DFT results

Task: estimate the r²SCAN+rVV10 result for the band of the Si-Si stretch of SiH bonded to two Cl and Si (mixed with the motion of the slab's own bonds; symmetric Si-Cl stretch of Cl bonded to Si; one mode per cell) at the reacting site after the step SiH2Cl2(g) → SiHCl2* + H* (at the two atoms of one dimer (bare Si and bare Si)) on clean 2×1-reconstructed Si(001) surface (lateral cell size 2.4 nm²) (remark: not checked against measurements; this method's intensities are noisy on Si and Ge, and weak ones by twofold or more; the product may have lower forms).
Answer: IR intensity per cell from the dynamic dipole normal to the surface 6.8 km/mol

Task: estimate the PBEsol (partly with r²SCAN force constants) + T-matrix result for interstitial As in wurtzite AlN [P63mc] (charge -1) (remark: not checked against measurements; the defect's scattering is probably a little low; a weak resonance can come from the cell's size; rough, as an atom is too loosely held to be harmonic).
Answer: ν_res for phonon scattering 1.8 THz

Q: What does HSE06 on r²SCAN geometries give for an O atom (bonded to 3 Zn at 1.87 to 1.91 Å) in amorphous InGaZnO4 (cooled at 270 K/ps) (defect-free, quenched sample 5) (remark: such values missed their lab check; a learned potential made the glass)?
A: The ¹⁷O QCC (C_Q) is 5.07 MHz.

Q: What does harmonic transition-state theory on RPBE//rev-vdW-DF2 give for CH3C(C)O(ads) → CH3CC(ads) + O(ads) on the Cu(111) surface?
A: The lg(k_fwd/s⁻¹) at 200 °C is -1.8, the lg(k_fwd/s⁻¹) at 300 °C is 0.7, the lg(k_fwd/s⁻¹) at 400 °C is 2.5 and the log10 of the reverse rate constant in s⁻¹ at 300 °C, per site at unit coverages is 3.7.

Q: What does r²SCAN ΔSCF on r²SCAN+rVV10 geometries give for a Cl atom (bonded to 3 Mo of the surface) of reacted HfCp2Cl2 (split into C10H9ClHf (on Mo), H (on Mo) and Cl (on Mo)) on clean Mo(110) surface (adsorbed at an areal density of 0.89/nm²) (remark: its lab check passed, but had no case like this; other products may be lower)?
A: The Cl 2p3/2 XPS peak position on a Fermi-referenced binding-energy scale calibrated with one measured line is 199.36 eV.

Q: What does DFT (r2SCAN) give for an O atom (bonded to 3 In; 3.59 Å from the defect) at interstitial H (charge +1; as a hydroxyl; nearest metals Zn at 2.7 Å, In at 2.7 Å, In at 2.9 Å, Zn at 3.0 Å and In at 3.2 Å) in a-InZnO (In:Zn = 2:1) (remark: not checked against measurements; a learned potential made the glass; without the cell's charged background, about 0.2 eV higher per unit of positive charge; with the core hole its sign may differ)?
A: The initial-state O 1s binding energy relative to the average for oxygen in the defect-free film is -0.20 eV and the O 1s BE shift (initial state only, same atom, defective minus pristine) is 0.00 eV.

Task: estimate the HSE06 (relaxed in HSE06) result for hydrogen interstitial (H_i) in amorphous Ga2O3 (simulation cell of 180 atoms, sample ID 7, Fermi level at the conduction band bottom, energies vs. ½H2) (remark: a learned potential made the glass; not checked against measurements; includes a lasting rearrangement of the glass).
Answer: defect formation energy at the lowest-energy site (q = -1, OH beside two trapped electrons) -0.55 eV

Q: What does HSE06 on r²SCAN+rVV10 geometries give for the 180° domain wall on (10-10) in wurtzite Zn0.500Mg0.500O (the zigzag inversion boundary IDB*, one random arrangement of 216 sites) (remark: not checked against measurements)?
A: The DW energy is 126 mJ/m² and the mean domain-wall motion barrier (rigid planar wall, one step) is 204 mJ/m².

Q: What does r²SCAN+rVV10//rev-vdW-DF2 give for the elementary step SiBrCH3* → CH3* + SiBr* over the Si termination of hexagonal MoSi2(10-11) (remark: not checked against measurements)?
A: The reaction energy with each species adsorbed separately is -0.25 eV.

Task: estimate the r²SCAN+rVV10//rev-vdW-DF2 result for the surface reaction Ir(CH2CHCH2)(CO)3(ads) + H(ads) → Ir(CO)3(ads) + CH3CHCH2(ads) on Si-terminated IrSi(011) (lattice parameters b < a < c) (remark: this method puts whole depositions too far uphill).
Answer: reaction energy with each species adsorbed separately -0.86 eV

Task: estimate the DFT (PBEsol) result for Ca-substituted ZnO in the layered hexagonal phase, kept flat, with Ca at 4.17% cation-site occupancy (fully relaxed, single Zn46Ca2O48 SQS) (remark: not checked against measurements).
Answer: energy difference from the wurtzite phase, E − E_wurtzite 113.6 meV per formula unit

Task: estimate the DD-RSH-CAM result for an Al_i center in GaAs (gallium arsenide).
Answer: d_NN(Al–As) at q = +3 2.46 Å